Simulation summary

formula & system & method & remark & result \\
\hline
(101) face of alpha-cristobalite SiO$_2$ carrying 4.9 hydroxyls per square nanometre as single silanols & O atom (in a molecule with no bond to the surface; bonded to C; accepting 2 H bonds from O) of intact adsorbed 2,2,6,6-tetramethyl-3,5-heptanedione (enol), adsorbate coverage of 0.61 per nm² & HSE06 ΔSCF on r²SCAN+rVV10 geometries & its lab check passed, but had no case like this & core-level O 1s binding energy (from the vacuum level of the adsorbate-free surface, calibrated to one measured line) 537.72 eV; core-level O 1s binding-energy shift (relative to the substrate's own line) -0.23 eV \\
hydroxylated α-Al$_2$O$_3$(0001) slab carrying 15.3 bridging OH groups per square nanometer of surface & surface O atom (bonded to 2 Al, and to Ta of the adsorbate; level with the adsorbate-free surface's top heavy atom) beside the adsorbed product of the step O-H* + TaCl5 → O-TaCl4* + HCl, adsorbate coverage of 0.73 per nm² & HSE06 ΔSCF on r²SCAN+rVV10 geometries & its lab check passed, but had no case like this; the product may have lower forms & core-level O 1s binding energy (from the vacuum level of the adsorbate-free surface, calibrated to one measured line) 534.66 eV; core-level O 1s binding-energy shift (relative to the substrate's own line) 0.50 eV \\
clean RuAl(110) surface & O atom (bonded to 2 H, and to Ru of the surface) of intact adsorbed H2O, adsorbate coverage of 1.00 per nm² & r²SCAN ΔSCF on r²SCAN+rVV10 geometries & its lab check passed, but had no case like this & core-level O 1s binding energy (from the Fermi level, calibrated to one measured line) 533.57 eV \\
hydroxylated wurtzite ZnO(0001) (5.6 bridging OH/nm²) & O atom (bonded to H and C, and to Zn of the surface; donating an H bond to O) of intact adsorbed MeOH, adsorbate coverage of 0.92 per nm² & PBEsol ΔSCF on r²SCAN+rVV10 geometries & the slab has an unscreened polarization field; the slab's own field lowers the top's lines by roughly 0.2 eV against the substrate's; a bond of the surface opens & core-level O 1s binding energy (from the vacuum level of the adsorbate-free surface, calibrated to one measured line) 536.03 eV; core-level O 1s binding-energy shift (relative to the substrate's own line) 2.50 eV \\